{"compound": "KLiSe3Ti", "space_group": "C2/c", "method": "r²SCAN+rVV10", "energy separation between the two highest valence bands [eV]": 0.42}
{"compound": "Al3Au2Hf3Pd", "space_group": "P-62m", "method": "r2SCAN", "calculated E_gap [eV]": 0.00}
{"compound": "Mg2AsN3", "space_group": "Cmc21", "method": "r²SCAN shifted to the HSE06 gap", "direct absorption onset at α = 1 μm⁻¹ [eV]": 4.27, "calculated absorption edge offset above Eg [eV]": 0.17, "direct absorption onset at α = 10 μm⁻¹ [eV]": 5.21, "direct contribution to the absorption coefficient at 589 nm [per μm]": 0.00, "limiting efficiency of a 0.5-micrometre-thick solar cell based on the direct absorption spectrum [%]": 0.0}
{"compound": "Au4Cu3Mg", "space_group": "Pmma", "method": "r2SCAN", "electric field gradient (EFG) Vzz at magnesium nuclei [×10²¹ V/m²]": -0.36, "Mg quadrupolar asymmetry parameter ηQ": 0.27, "Mg NQCC (absolute value) [MHz]": 1.73, "frequency of the uppermost Mg NQR line [MHz]": 0.512}
{"compound": "Al2Ni9Zr", "space_group": "P4/mmm", "method": "r2SCAN", "nearest-neighbour bond length d(Ni–Al) [Å]": 2.48, "shortest Ni–Ni bond length [Å]": 2.48, "nearest-neighbour bond length d(Zr–Ni) [Å]": 2.56}
{"compound": "C26H36N2O2", "space_group": "P-1", "method": "r²SCAN+rVV10", "hole effective mass at 14° from the normal to the ac plane [m0]": 27, "hole eff. mass (13° from a) [m0]": 36}
{"compound": "Fe4Zn5", "space_group": "I4/mmm", "method": "r2SCAN", "shear modulus [GPa]": 49.9, "E [GPa]": 132, "ν": 0.33, "mass per unit volume [g/cm^3]": 7.92, "bulk modulus B [GPa]": 126, "A^U": 2.8}
{"compound": "Mn2S6ScZr", "space_group": "R3", "method": "HSE06", "calculated bandgap Eg for a single spin orientation [eV]": 2.48}
{"compound": "AuRh4Sc5", "space_group": "P4/mmm", "method": "r2SCAN", "R at λ = 450 nm [%]": 29, "R at λ = 550 nm [%]": 41, "R at λ = 633 nm [%]": 60, "R at λ = 650 nm [%]": 62}
{"compound": "ClGa3Li4O12Si3 sodalite", "method": "r2SCAN", "compression modulus [GPa]": 59}
{"compound": "OSc2Si2Sr2", "space_group": "I4/mmm", "method": "r2SCAN", "average Bader volume of Sr [Å³]": 20.8, "average Bader volume of Sc [Å³]": 11.1, "average Bader volume of Si [Å³]": 39.8, "average Bader volume of O [Å³]": 13.4}
{"compound": "Be2F8RbRh", "space_group": "R-3m", "method": "HSE06", "calculated E_gap [eV]": 4.55}
{"compound": "Ca3Fe2O14Si4", "space_group": "C2/c", "method": "r²SCAN+U", "nearest-neighbour bond length d(Si–O) [Å]": 1.60, "nearest-neighbour bond length d(Fe–O) [Å]": 1.88, "nearest-neighbour bond length d(Ca–O) [Å]": 2.23}
{"compound": "Ni2Sb3As", "space_group": "Pm", "method": "r2SCAN", "occupation n_3d per Ni atom": 8.8, "barycentre of the filled part of the Ni 3d band referenced to the Fermi energy [eV]": -2.57, "occupation n_5s per Sb atom": 1.7, "barycentre of the filled part of the Sb 5s band referenced to the Fermi energy [eV]": -9.54, "occupation n_5p per Sb atom": 3.3, "barycentre of the filled part of the Sb 5p band referenced to the Fermi energy [eV]": -3.51}
{"compound": "AlP2O6F", "space_group": "C2/c", "method": "r2SCAN", "electron effective mass mn* (density of states) [m0]": 0.54, "CB effective density of states at 300 K [cm^-3]": 9.8e+18, "energy of the next conduction band above the lowest one [eV]": 1.73, "effective mass (holes) [m0]": 2.6, "density of states effective mass of holes [m0]": 5.0, "300 K effective density of valence-band states NV [cm^-3]": 2.8e+20}
{"compound": "La5SiTe4", "space_group": "I4/m", "method": "r²SCAN+rVV10", "La 5d PDOS at EF (states/eV/La atom)": 0.80, "La 4f PDOS at EF (states/eV/La atom)": 0.14, "Si 3p PDOS at EF (states/eV/Si atom)": 0.13, "Te 5s PDOS at EF (states/eV/Te atom)": 0.004, "Te 5p PDOS at EF (states/eV/Te atom)": 0.067}